First-principles data

Compound  Symmetry  Case  Method  Remark  Result
slab model of the monoclinic ZrO$_2$ (-111) surface (P21/c, free-standing, 6 cation layers)  -  bare, doped with 2 Ga for Zr and 1 O vacancy per 44 Å² cell, dopants in the outermost cation layer  r²SCAN+rVV10  not checked against measurements; the k-mesh can miss a band edge  ionisation potential of the dopant-side surface 7.11 eV; IP (far surface) 6.84 eV; E$_{vac}$ − E$_{CBM}$ at the surface near the dopants 3.14 eV; electron affinity (EA) at the face farther from the dopants 2.87 eV; calculated electronic band gap (counting any surface states) 3.97 eV
amorphous In-Zn-O with In:Zn = 1:3  -  O atom (bonded to 1 In and 3 Zn; 3.63 Å from the defect) at an O vacancy (charge 0; the missing O was bonded to 2 In and 1 Zn; nearest metals Zn at 1.2 Å, In at 1.9 Å, In at 2.1 Å, Zn at 3.2 Å and Zn at 3.4 Å)  LAK on r²SCAN geometries  such values missed their lab check; a learned potential made the glass  ¹⁷O quadrupolar coupling constant C_Q -2.95 MHz
RuAl(110) with 6.0 Cl per nm² on its terrace  -  etch step *RuCl3 + *Cl → RuCl4(g) (the Ru is an adatom, and takes Cl from the terrace), 1.00 nm² cell  r²SCAN+rVV10  not checked against measurements; a structure isn't fully relaxed; its electronic state is in doubt; r2SCAN+rVV10's magnetism here may be an artefact; the open-shell product is less sure  reaction energy to the separated products 5.18 eV; energy to desorb the gaseous product 5.35 eV
α-cristobalite SiO$_2$(101) with a single-silanol density of 4.9 nm⁻²  -  reaction O-AlEt2* + H2 → O-AlHEt* + C2H6 (co-reactant's ligand exchange; following O-H* + AlEt3 → O-AlEt2* + C2H6; the grafted Al is bonded to one O and one OH of the surface), 1.63 nm² cell  HSE06-D3(BJ)//r²SCAN+rVV10  r2SCAN+rVV10 missed its lab check on barriers; includes a rearrangement after desorption  overall activation energy (maximum energy increase from any state to any later state, including desorption) 1.58 eV
Si-Cl cleavage in Si(SiH$_3$)$_3$-Cl by F⁻ (halogen-etched Si cluster model, aqueous)  -  6 further explicit waters, etchant at 1 mol/L, associative path  r²SCAN-D4/SMD//B3LYP-D4  this method missed its lab check; no saddle was found, so a constrained structure stands in for it  G$_{rel}$(TS2) at 25 °C (Si–Cl bond rupture, isolated reactants = 0) -16.8 kJ/mol
Si$_{0.5}$Ge$_{0.5}$(100)-(2×1) with its dimer atoms each bearing one F  -  etch step (*Si)2(*SiF)GeF + HF(g) → (*Si)2GeF2 + *SiHF (HF breaking the Ge-Si dimer bond), at a site where one Ge atom starts bonded to F at 1.74, Si at 2.40, Si at 2.41, Si at 2.46 Å, 1.22 nm² cell  ωB97M-V//r²SCAN+rVV10  not checked against measurements; one random arrangement of the alloy  pre-reaction adsorption energy, negative for a bound state -0.56 eV
the reaction Ir(MeCp)(chd)* + O* → Ir(cyclo[CH2CHCHCHCHCH])(MeCp)* + OH* on Ir(100)  -  chd: 1,3-cyclohexadiene  RPBE//rev-vdW-DF2  an adsorbate's ring lies on the surface, and has nearly left its metal; DFT didn't follow the whole path  E$_{TS}$ − E$_{IS}$, with the reactants adsorbed separately as the initial state 1.13 eV
adsorbate-free Al (111) facet  -  Cl atom (bonded to Ta, and to Al of the surface; Cl-Ta 2.46 Å, Cl-surface Al 2.59 Å) of intact adsorbed TaCl5, coverage 0.91 per nm²  r²SCAN+rVV10  -  height along the surface normal, measured from the adsorbate-free slab's topmost heavy atom 2.7 Å
F-doped amorphous In-Ga-O (one F_O, In:Ga = 1:5)  -  at an O site originally bonded to Ga at 1.87 Å, Ga at 1.94 Å, In at 2.16 Å  r2SCAN  a learned potential made the glass; not checked against measurements; one site in one model  Fermi level, counted upwards from the conduction band minimum, at which the ion takes two electrons and parts into a neutral O vacancy and a distant ion (charge +1) 0.57 eV
rutile TiO2  P42/mnm  Co on Ti's site, charge 0, spin 1/2, about C1 symmetry, nucleus: Ti with 6 O at 1.88 to 2.01 Å, 3.5 Å from the atom with the most spin  PBEsol on HSE06 geometries  a lower, rearranged state exists  N↑ − N↓ in the atom's Voronoi cell 0.000 electrons
reconstructed, initially unterminated m-HfO$_2$(001) with 2 Br substituting for each O (0.9 per nm²)  -  recoil ejection of Br from the surface, kick along the outward normal to the Br atom, which has 3 Br-Hf bonds to the surface and lies 0.69 Å below the highest atom, 1.06 nm² cell at 0 K, one trajectory after a recoil of 6.328 eV  r²SCAN molecular dynamics  -  displacement of Br along the outward surface normal after 136.81 fs 3.54 Å
dangling orbital on arsenic coordinated by two Ga and one Al in the vicinity of the interface that Al$_2$O$_3$ forms with the As-terminated (001) surface of GaAs  -  1.0 Å into the GaAs from interface 2, the lower As-terminated (001) face of GaAs against Al2O3, total charge 0, reaction: As-H + H′2 → As-H′ + HH′  HSE06 + transition-state theory with a kT/h prefactor  one path at one site in one model; more than one step, with one saddle converged; not checked against measurements  log₁₀ of the forward reaction rate (s⁻¹) including zero-point energy at 125 °C -5.7; log₁₀ of the forward reaction rate (s⁻¹) including zero-point energy at 400 °C 2.2; decadic logarithm of the ZPVE-corrected rate constant of the reverse reaction in s⁻¹ at 125 °C -7.9; decadic logarithm of the ZPVE-corrected rate constant of the reverse reaction in s⁻¹ at 400 °C 0.8